Simulation summary

Calculations on wurtzite GaN co-doped with Sr (12.5% of cation sites) and Ti (12.5% of cation sites) (zero external stress, random alloy modelled by one Ga<sub>36</sub>Sr<sub>6</sub>Ti<sub>6</sub>N<sub>48</sub> SQS, no domain walls) with r2SCAN meta-GGA (remark: not checked against measurements) yield a C<sub>11</sub> of 258 GPa, a C<sub>12</sub> of 123 GPa, a C<sub>13</sub> of 99 GPa, a C<sub>33</sub> of 273 GPa and a C<sub>44</sub> of 69 GPa. With r2SCAN meta-GGA, we obtain for wurtzite Al<sub>0.67</sub>Sc<sub>0.33</sub>N doped with 8.33% Ga on the cation sites ((0001) thin film under -2% biaxial strain, one quasirandom Al<sub>28</sub>Sc<sub>16</sub>Ga<sub>4</sub>N<sub>48</sub> supercell, monodomain state) (remark: not checked against measurements) a C<sub>11</sub> of 326 GPa, a C<sub>12</sub> of 161 GPa, a C<sub>13</sub> of 134 GPa, a C<sub>33</sub> of 269 GPa and a C<sub>44</sub> of 84 GPa. With r2SCAN meta-GGA, we obtain for wurtzite Al0.67Sc0.33N with Ca on 2.08% of the cation sites and O on 2.08% of the anion sites (stress-free, one quasi-random Al31Sc16CaN47O cell, single domain) (remark: not checked against measurements) a C<sub>11</sub> of 302 GPa, a C<sub>12</sub> of 146 GPa, a C<sub>13</sub> of 131 GPa, a C<sub>33</sub> of 199 GPa and a C<sub>44</sub> of 101 GPa. Calculations on wurtzite GaN co-doped with Ca (8.33% of cation sites) and Ti (8.33% of cation sites) ((0001) thin film under -2% biaxial strain, one quasirandom Ga<sub>40</sub>Ca<sub>4</sub>Ti<sub>4</sub>N<sub>48</sub> supercell, monodomain state) with DFT (PBEsol) (remark: not checked against measurements) yield a C<sub>11</sub> of 311 GPa, a C<sub>12</sub> of 148 GPa, a C<sub>13</sub> of 110 GPa, a C<sub>33</sub> of 322 GPa and a C<sub>44</sub> of 69 GPa. With r2SCAN meta-GGA, we obtain for vacancy-compensated Y-doped Pca2₁ HfO<sub>2</sub>, Y on 6.25% of cation sites and vacancies on 1.56% of O sites (one Hf<sub>30</sub>Y<sub>2</sub>O<sub>63</sub> quasi-random supercell as a single-domain (111) film, equibiaxial strain of -3%, Voigt axes set with 1 on the long axis and 3 on the polarization vector counted from the fluorite structure) (remark: not checked against measurements) a C<sub>11</sub> of 428 GPa, a C<sub>22</sub> of 420 GPa, a C<sub>33</sub> of 414 GPa, a C<sub>23</sub> of 147 GPa, a C<sub>13</sub> of 149 GPa and a C<sub>12</sub> of 185 GPa. Calculations on Hf-substituted wurtzite Al<sub>0.75</sub>Sc<sub>0.25</sub>N (cation-site fraction 6.25%) with compensating cation vacancies (cation-site fraction 2.08%) (zero external stress, random alloy modelled by one Al<sub>32</sub>Sc<sub>12</sub>Hf<sub>3</sub>N<sub>48</sub> SQS, no domain walls) with DFT (PBEsol) (remark: not checked against measurements) yield a C<sub>11</sub> of 288 GPa, a C<sub>12</sub> of 151 GPa, a C<sub>13</sub> of 127 GPa, a C<sub>33</sub> of 192 GPa and a C<sub>44</sub> of 101 GPa. Calculations on wurtzite GaN co-doped with Ca (16.7% of cation sites) and Ti (16.7% of cation sites) (zero external stress, random alloy modelled by one Ga<sub>32</sub>Ca<sub>8</sub>Ti<sub>8</sub>N<sub>48</sub> SQS, no domain walls) with r²SCAN+rVV10 (remark: not checked against measurements) yield a C<sub>11</sub> of 262 GPa, a C<sub>12</sub> of 129 GPa, a C<sub>13</sub> of 110 GPa, a C<sub>33</sub> of 242 GPa and a C<sub>44</sub> of 68 GPa. With r²SCAN+rVV10, we obtain for polar Pca2₁ ZrO<sub>2</sub> with cation-site fractions of 3.12% Y and 3.12% V (zero stress, single Zr<sub>30</sub>YVO<sub>64</sub> SQS, single domain, axis 1 ∥ long axis, axis 3 ∥ P (fluorite reference)) (remark: not checked against measurements) a C<sub>11</sub> of 322 GPa, a C<sub>22</sub> of 369 GPa, a C<sub>33</sub> of 364 GPa, a C<sub>23</sub> of 122 GPa, a C<sub>13</sub> of 96 GPa and a C<sub>12</sub> of 123 GPa.